HSE06 (partly with r2SCAN force constants) + T-matrix and Boltzmann transport gives the Ni interstitial in InP (neutral, 1e20 defects/cm³) (remark: the same calculation in r2SCAN missed its lab check; rough, as an atom is too loosely held to be harmonic) a κL reduction at 300 K of 70 % and a Δ(1/κ) at 300 K of 32 m K/kW. r2SCAN + T-matrix and Boltzmann transport predicts that a Mg atom occupying a Ga lattice site in GaInZnO4 (space group R3m, No. 160) (ordered model, charge -1, no free-carrier scattering, 1e20 defects/cm³, averaged over directions) (remark: this method missed its lab check on dopants that give free carriers; the defect's scattering is probably a little low; the real, disordered material conducts heat much less well; probably a little high, from the phonon mesh) has a κL reduction at 300 K of 4.1 % and a Δ(1/κ) at 300 K of 1.7 m K/kW.